Computed values

formula & symmetry & method & result \\
\hline
Ca$_2$TiVO$_6$ & P2$_1$/m & r2SCAN+U & V–O nearest-neighbor distance 1.88 Å; Ti–O nearest-neighbor distance 1.94 Å; Ca–O nearest-neighbor distance 2.33 Å \\
CsTl$_2$V$_3$F$_{12}$ & R$\bar{3}$m & r2SCAN+U & V–F nearest-neighbor distance 1.89 Å; Tl–F nearest-neighbor distance 2.56 Å; Cs–F nearest-neighbor distance 2.91 Å \\